formula & system & method & remark & initial-state Ga 1s core-level shift (CLS) from the mean Ga binding energy in the defect-free film [eV] & defect-induced initial-state shift in the Ga 1s binding energy of the same atom [eV] \\
\hline
amorphous In-Ga-Zn-O (In:Ga:Zn = 3:2:1) & Ga atom (with a share of the trapped electrons; neighbours O at 1.90, 1.92 and 1.98 Å; nearest metal In at 2.69 Å; 2.34 Å from the defect) at interstitial H (charge -1; as a hydroxyl; nearest metals Ga at 2.3 Å, In at 2.5 Å, Ga at 2.5 Å, In at 2.6 Å and In at 2.9 Å) & r²SCAN & not checked against measurements; a learned potential made the glass; metals trap two of the electrons, and in HSE06 such forms are almost never as stable as charge +1; includes a lasting rearrangement of the glass; without the cell's charged background, about 0.2 eV higher per unit of positive charge; with the core hole its sign may differ & 0.08 & 0.54 \\
In-Ga-O in the amorphous phase (In:Ga at. ratio 1:1) & Ga atom (bonded to 4 O; to 5 O without the defect; 3.95 Å from the defect) at interstitial H (charge -1; as a hydroxyl; nearest metals Ga at 2.3 Å, Ga at 2.6 Å, In at 2.6 Å, Ga at 2.7 Å and In at 2.7 Å) & r²SCAN & not checked against measurements; a learned potential made the glass; metals trap two of the electrons, and in HSE06 such forms are almost never as stable as charge +1; includes a lasting rearrangement of the glass; without the cell's charged background, about 0.2 eV higher per unit of positive charge; with the core hole its sign may differ & 0.14 & 0.39 \\
amorphous In-Ga oxide (In:Ga = 1:5) & Ga atom (neighbours O at 1.81, 1.83, 1.84 and 1.86 Å; nearest metal Ga at 3.01 Å; 2.16 Å from the defect) at interstitial H (charge +1; as a hydroxyl; nearest metals Ga at 2.2 Å, Ga at 2.5 Å, In at 2.6 Å, Ga at 2.8 Å and Ga at 3.0 Å) & r²SCAN & not checked against measurements; a learned potential made the glass; without the cell's charged background, about 0.2 eV higher per unit of positive charge; with the core hole its sign may differ & -0.07 & 0.39 \\
Ga-Zn-O in the amorphous phase (Ga:Zn at. ratio 1:1) & Ga atom (bonded to 4 O; 3.92 Å from the defect) at an O vacancy (charge 0; the missing O was bonded to 2 Ga and 1 Zn; nearest metals Ga at 1.4 Å, Zn at 1.8 Å, Ga at 2.0 Å, Zn at 3.1 Å and Zn at 3.2 Å) & r²SCAN & not checked against measurements; a learned potential made the glass; with the core hole its sign may differ & -0.38 & 0.03 \\